DFT results

| Formula | Space group | System | Functional | Computed bandgap energy [eV] | experiment |
|---|---|---|---|---|---|
| AlB2N3 | No. 8 | - | PBE0 | 4.8 | - |
| gray elemental selenium | - | +4.5% isotropic strain within the (0001) plane | r²SCAN+rVV10 | 1.4 | unstrained Se (hexagonal, P3121): band gap 1.74 eV (300 K) |
| Al2B3N5 | R3m | at 5 GPa | evGW0@PBEsol | 4.1 | - |
| CsInW2O8 | No. 164 | - | r2SCAN | 5.3 | - |
| Sr2Fe2MnCoSi4 | No. 21 | - | PBEsol+DMFT | 0.0 | - |
| CaMg2Sb2 | P-3m1 | +1.5% uniaxial strain along [11-20] | HSE06 | 1.2 | - |
| Pd9AlIn2 | No. 71 | +2.4% biaxial strain in (001), no Poisson relaxation | HSE06 | 0.0 | - |
| Mg3SnSe4 | No. 123 | using the Mg3SnS4 cell parameters | HSE06 | 0.0 | - |
| rock-salt chromium mononitride | No. 225 | - | LDA | 0.0 | - |
| Na2HgSiSSe3 | No. 8 | - | revM11 | 6.0 | - |
| MgCd3S3Se | P3m1 | at 2 GPa | mTASK | 3.0 | - |
| In6P2AsSb3 | No. 156 | - | HISS | 0.3 | - |